Calculated properties

| compound | system | functional | remark | result |
|---|---|---|---|---|
| otherwise Cl-terminated Ge(001)-(2×1) | reaction C2H2(g) → C2H2* (addition to dangling bonds; one C atom bonds to each site) at the two atoms of one dimer (bare Ge and bare Ge), 2.56 nm² surface cell | rev-vdW-DF2//r2SCAN+rVV10 | not checked against measurements | adsorption energy prior to reaction, negative for binding -0.78 eV; reaction energy relative to the separated reactants -1.80 eV |
| (0001) face of β-Si3N4 bearing 6.0 NH2 and 6.0 NH per 100 Å² | reaction B-N-H* + AlCl3 → B-N-AlCl2* + HCl (next cycle's ligand exchange; following N-H* + BCl3 → N-BCl2* + HCl and then N-BCl2* + NH3 → N-BCl(NH2)* + HCl and then N-BCl(NH2)* + NH3 → N-B(NH2)2* + HCl; the grafted B is bonded to one NH of the surface), 1.50 nm² supercell | HSE06-D3(BJ)//r2SCAN+rVV10 | not checked against measurements | adsorption energy prior to reaction (negative values indicate binding) -2.35 eV; energy of the separated products relative to the separated reactants -1.10 eV; energy change on going from infinitely separated reactants to surface-bound products, before any desorb -1.55 eV; energy required to desorb the gaseous product 0.45 eV |
| (101)-oriented SiO2 in the alpha-cristobalite phase with 4.9 surface Cl atoms per nm² | etch step (*O)2SiCl2 + HF(g) → (*O)SiCl2F + *OH (HF breaking the Si-O back bond; once the site has reacted with 1 HCl), 1.63 nm² surface cell | HSE06-D3(BJ)//r2SCAN+rVV10 | not checked against measurements | pre-reaction adsorption energy (negative = favorable) -0.18 eV; reaction energy from separated reactants to product 0.33 eV; ΔE_rxn (separated reactants → product, best site found) -0.52 eV |
| bare Si(111), with adatoms and rest atoms (2×2) | etch step CF4(g) → CF3 (on 1 Si) + F (on 1 Si), with the surface's Si-Si parted (CF4 breaking its C-F bond), 1.54 nm² cell | RPBE//r2SCAN+rVV10 | not checked against measurements | pre-reaction adsorption energy, negative for a bound state 0.13 eV; reaction energy from the separated reactants to the product -1.41 eV; net energy change ΔE from infinitely separated reactants to the lowest-energy product structure found for the same dissociation (whether or not bonded as in the equation) -2.40 eV |
| OH-terminated amorphous HfO2 (6.7 OH/nm²) | reaction O-AlMe2* + H2O → O-AlMe(OH)* + CH4 (co-reactant's ligand exchange; following O-H* + AlMe3 → O-AlMe2* + CH4; the grafted Al is bonded to one O and one OH of the surface), 1.19 nm² surface cell | ωB97M-V//r2SCAN+rVV10 | not checked against measurements; one patch of a glass that a learned potential made | adsorption energy prior to reaction, negative for binding -0.73 eV; reaction energy from separated reactants to separated products, best site found -2.14 eV |
| Si0.5Ge0.5(100)-(2×1), with one F on each dimer atom | etch step F2(g) → F (on a further Ge) + F (on its neighbour Si and the site's own Ge), with the surface's Si-Ge (the named bond) parted (the first reaction of F2 near the Ge-Si back bond of (*Si)2(*SiF)GeF), near the site: one Si atom starts bonded to Si at 2.35, Ge at 2.39, Ge at 2.40, Ge at 2.40 Å, 1.22 nm² cell | r2SCAN+rVV10 | not checked against measurements; one random arrangement of the alloy | pre-reaction adsorption energy, negative for a bound state -0.28 eV; reaction energy from the separated reactants to the product -5.06 eV |
| bare rutile TiO2(110) | reaction H2 → H* + H* (dissociative adsorption), 1.15 nm² cell | ωB97M-V//r2SCAN+rVV10 | not checked against measurements; sensitive to the slab's thickness | adsorption energy prior to reaction, negative for binding -0.20 eV |
| α-AlF3(01-12) with one added AlF3 unit | ligand transfer F* + Hhfac → hfac* + HF, which hands hfac to the added Al atom (originally bonded to 5 F), 1.92 nm² cell | r2SCAN+rVV10 | not checked against measurements | pre-reaction adsorption energy, negative for a bound state -1.88 eV; E(adsorbed products) − E(separated reactants) 0.17 eV; reaction energy from the separated reactants to the separated products, in the surface's lowest form found -0.66 eV |
| F/H-terminated GaN(10-10) (one F per surface Ga, one H per surface N) | etch step *Ga + *NH2 + HF(g) → *Ga-F + NH3(g) (HF turning NH2 into NH3; once the site has reacted with 1 HF), 0.99 nm² surface cell | rev-vdW-DF2//r2SCAN+rVV10 | not checked against measurements | pre-reaction adsorption energy (negative = favorable) -0.55 eV; energy of the separated products relative to the separated reactants -0.08 eV; ΔE_rxn (separated reactants → separated products, best site found) -0.43 eV; final-state energy relative to the separated reactants (products still adsorbed) -0.59 eV |
| H-covered 3C-SiC(001)-2×1 | reaction SiH4(g) + H* → SiH3* + H2(g) (exchange with a surface group; the molecule's Si atom gives one of its own H atoms to the leaving group, and takes the surface's) at a surface Si atom, 1.52 nm² cell | HSE06-D3(BJ)//r2SCAN+rVV10 | not checked against measurements | adsorption energy prior to reaction, negative for binding -0.25 eV; overall reaction energy, from separated reactants to separated products -0.04 eV; reaction energy excluding product desorption (separated reactants to adsorbed products) -0.06 eV; ΔE_des of the gaseous product 0.02 eV |